Crystal	System	Functional	Remark	Forward energy barrier [eV]	Reverse activation energy [eV]	Reaction energy, ΔE [eV]
Ge dangling bond back-bonded to two Ge and one O near the SiO2/Ge(001) interface	0.6 Å into the Ge from interface 1, total charge +1, reaction: Ge-H → bare Ge + H in a nearby bond	DFT-r2SCAN	one path at one site in one model; a carrier stays in the bands, so the reacting atoms have another charge; not checked against measurements	1.79	0.56	1.23